First-principles data

formula & space group & system & functional & result \\
\hline
Ca3 Rh9 Si2 Sn3 & P-62m, no. 189 & - & r2SCAN & reflectivity at 450 nm 50 %; reflectivity at 550 nm 52 %; reflectivity at 633 nm 52 %; reflectivity at 650 nm 52 % \\
Mo2 Pt5 Rh2 & C2/m, no. 12 & - & r2SCAN & Bader partial charge averaged over Mo sites 1.13 e; Bader partial charge averaged over Rh sites -0.05 e; Bader partial charge averaged over Pt sites -0.43 e \\
Rb$_2$Mo(O$_2$)$_4$ (rubidium tetraperoxomolybdate(VI)) & P2$_1$/c, no. 14 & - & r²SCAN shifted to the HSE06 gap & static refractive index n(0) 1.77; high-frequency dielectric constant 3.14; real refractive index (589 nm) 1.81; optical anisotropy Δn in the long-wavelength limit 0.021; birefringence at a wavelength of 589 nm 0.020; Abbe value 22 \\
Ba1 Bi1 C2 O6 & C2/c, no. 15 & - & r2SCAN & reflectivity at 450 nm 9 %; reflectivity at 550 nm 36 %; reflectivity at 633 nm 38 %; reflectivity at 650 nm 38 % \\
C$_{20}$H$_{28}$Ag$_2$N$_4$O$_{10}$S$_2$ & P-1, no. 2 & - & r²SCAN+rVV10 & shortest O–H distance 0.97 Å; shortest C–H distance 1.08 Å; shortest O–N distance 1.23 Å; shortest C–N distance 1.34 Å; minimum C–C interatomic distance 1.39 Å; shortest C–S distance 1.81 Å \\
C$_7$H$_6$N$_6$O$_6$ & P-1, no. 2 & - & r²SCAN+rVV10 shifted to the HSE06 gap & direct absorption onset at α = 1 μm⁻¹ 2.77 eV; calculated offset of the absorption onset above the band gap 0.06 eV; direct absorption onset at α = 10 μm⁻¹ 2.90 eV; absorption coefficient at 589 nm from direct transitions 0.00 per μm; theoretical maximum power conversion efficiency of a 0.5 μm thick solar cell from direct absorption 7.3 % \\
C2 Gd1 Ru1 & Cmcm, no. 63 & Ru-99 Moessbauer spectrometry & r2SCAN & δ(Ru) relative to metallic Ru -0.17 mm/s; quadrupole coupling eQV_zz at the Ru site 0.67 mm/s; V$_{zz}$(Ru) 8.62 ×10²¹ V/m²; (V$_{xx}$ − V$_{yy}$)/V$_{zz}$ at the Ru site 0.82 \\
At2 Lu2 Si1 & R-3m, no. 166 & - & r²SCAN+rVV10 & ΔH$_f$ -1.1 eV atom⁻¹ \\
Al12 La1 Mg16 & I-43m, no. 217 & - & r2SCAN & V$_{zz}$(La) 0.00 ×10²¹ V/m²; V$_{zz}$(Al) -1.22 ×10²¹ V/m²; (V$_{xx}$ − V$_{yy}$)/V$_{zz}$ at the Al site 0.25; abs(C$_Q$) for Al 4.34 MHz; highest ν$_{NQR}$(Al) 1.29 MHz \\
Ca3PtIn5 & P-62m & - & r2SCAN & ρλ along the worst axis 37.8 ×10⁻¹⁶ Ω m² \\
BaAlB$_4$O$_8$(OH)·H$_2$O & C2/c, no. 15 & - & r2SCAN & energy above the convex hull 3 meV/atom; cohesive energy 5.93 eV atom⁻¹; mass per unit volume 3.04 g/cm3 \\
Ag1 Br6 Mo1 Na1 & P-31c, no. 163 & - & r²SCAN+U+rVV10 & shortest Mo–Br distance 2.57 Å; shortest Ag–Br distance 2.85 Å; shortest Na–Br distance 2.86 Å \\
PdZn3 & I4/mmm & - & r2SCAN & Drude plasma frequency 7.74 eV; root-mean-square Fermi velocity 10.6 ×10⁵ m/s; ρ$_0$ × λ 9.04 ×10⁻¹⁶ Ω m²; min. plasma freq. 7.18 eV; maximum plasma energy ħω_p 8.00 eV; product of resistivity and electron mean free path along the most favourable axis 8.76 ×10⁻¹⁶ Ω m² \\
C$_7$H$_{12}$ClNO$_6$ & P-1, no. 2 & - & r²SCAN+rVV10 & hole effective mass m$_h$* at 3° from [010] 8.7 mₑ; hole effective mass m$_h$* at 16° from the (001) normal 18 mₑ \\
Mn1 Pd7 & Fm-3m, no. 225 & - & r²SCAN + SOC & spin magnetization μ₀M 0.67 T \\
AgBiMo2O8 & I-4m2 & - & r2SCAN & Bader partial charge averaged over Ag sites 0.80 e; Bader partial charge averaged over Bi sites 2.17 e; Bader partial charge averaged over Mo sites 2.69 e; Bader partial charge averaged over O sites -1.04 e \\
Na2SmBiS4 & P2/m & - & r2SCAN & electron density-of-states effective mass 0.90 mₑ; conduction band effective density of states N$_c$ at 300 K 2.2e+19 cm⁻³; energy separation to the next conduction band 0.25 eV; m$_h$* 0.61 mₑ; hole DOS mass m$_{dh}$ 0.81 mₑ; N$_v$ at 300 K 1.8e+19 cm⁻³ \\
Ce1 Co1 H6 & R-3m, no. 166 & - & r2SCAN & V$_{zz}$(Co) -2.21 ×10²¹ V/m²; (V$_{xx}$ − V$_{yy}$)/V$_{zz}$ at the Co site 0.00; abs(C$_Q$) for Co 22.5 MHz; highest ν$_{NQR}$(Co) 4.81 MHz; V$_{zz}$(H) 1.06 ×10²¹ V/m²; (V$_{xx}$ − V$_{yy}$)/V$_{zz}$ at the H site 0.37 \\
Cu1 Se4 Sn2 Sr1 & Cmcm, no. 63 & - & r²SCAN+rVV10 & real part of the dielectric constant at a wavelength of 633 nm 12; absorptive part ε$_2$ of the complex permittivity for 633 nm light 3.5 \\
TiNi5Pt6 & C2/m & - & r2SCAN & shortest Ni–Pt distance 2.63 Å; shortest Ti–Pt distance 2.65 Å \\
Ca1 Cd1 Pt1 & Pnma, no. 62 & - & r2SCAN & ΔH$_f$ -0.8 eV atom⁻¹ \\
Ti2Se9 & P-1 & - & r²SCAN+rVV10 shifted to the HSE06 gap & calculated offset of the absorption onset above the band gap 0.07 eV; direct absorption onset at α = 10 μm⁻¹ 1.77 eV; absorption coefficient at 589 nm from direct transitions 4.3 per μm; theoretical maximum power conversion efficiency of a 0.5 μm thick solar cell from direct absorption 30.4 % \\
Cu4 Pt5 W1 & P4/mmm, no. 123 & - & r2SCAN & bulk modulus 227 GPa \\
Br3 Cd1 Cl1 Cs2 & Immm, no. 71 & - & r²SCAN+rVV10 & V$_{zz}$(Cs) -0.40 ×10²¹ V/m²; (V$_{xx}$ − V$_{yy}$)/V$_{zz}$ at the Cs site 0.86; abs(C$_Q$) for Cs 0.033 MHz; highest ν$_{NQR}$(Cs) 0.007 MHz; V$_{zz}$(Cd) -3.41 ×10²¹ V/m²; (V$_{xx}$ − V$_{yy}$)/V$_{zz}$ at the Cd site 0.10 \\
Sr3Ni2Zn2As4 & P-3m1 & - & r2SCAN & modulus of rigidity 38.5 GPa; Young's modulus E 97.3 GPa; Poisson's ratio (μ) 0.26; mass per unit volume 5.60 g/cm3; bulk modulus 67.7 GPa; A^U 0.20 \\
Zr20Si13 & P2/m & - & r2SCAN & N_4d(E$_F$) of Zr in states/(eV·Zr atom) 0.66; N_3p(E$_F$) of Si in states/(eV·Si atom) 0.093 \\
Mn1 Rh3 S4 & P-43m, no. 215 & - & r2SCAN & highest spin moment in any atom-centred sphere 1.54 μB \\
Co1 Fe15 & Pm-3m, no. 221 & - & r2SCAN & mass per unit volume 8.00 g/cm3 \\
Ag4 Ca1 Mg1 & F-43m, no. 216 & - & r2SCAN & N(E$_F$) 0.47 per eV per atom \\
Ca1 Cd1 Pb1 & P-62m, no. 189 & - & r2SCAN & real part of the dielectric constant at a wavelength of 633 nm -1.2; absorptive part ε$_2$ of the complex permittivity for 633 nm light 31 \\
Al5 La1 Pt1 Rh1 & Imm2, no. 44 & - & r2SCAN & unscreened Drude ħω_p 4.81 eV; smallest principal value of unscreened ħω_p 3.99 eV; energy of the lowest-lying plasmon 15.01 eV; plasmonic quality factor −ε$_1$/ε$_2$ at 633 nm 0.07; total solar absorptance of an opaque surface 40 %; daylight transmission at 10 nm thickness 25 % \\
Eu2Be2GeO7 & P-421m & - & r²SCAN shifted to the HSE06 gap & static refractive index n(0) 1.88; high-frequency dielectric constant 3.53; real refractive index (589 nm) 1.93; optical anisotropy Δn in the long-wavelength limit 0.066; birefringence at a wavelength of 589 nm 0.087; Abbe value 17 \\